First-principles data

## V_O + 2 H near the a-Al2O3/a-InGaZnO4 interface, at a depth of 0.2 Å in amorphous InGaZnO4 from interface 1
r²SCAN results
remark: one site in one model; a lower structure may be missing; the passivant doesn't stay bonded at the defect; an unsure charge correction; its depth differs with its charge; includes a wider rearrangement of the stack; not checked against measurements
binding energy (positive if bound) relative to 2 separate atoms of interstitial H 4.7 Å into the amorphous InGaZnO4 (Fermi level at the VBM of amorphous InGaZnO4): -1.42 eV
binding energy (positive if bound) relative to 2 separate atoms of interstitial H 4.7 Å into the amorphous InGaZnO4 (Fermi level at mid-gap of amorphous InGaZnO4): -1.42 eV